Crystal	Symmetry	Case	Theory	Remark	Average electron effective mass [m_0]
Mn2ZrTiO6	R3	+1.5% uniaxial strain along [1-100]	GGA-PBEsol	doubtful	2.13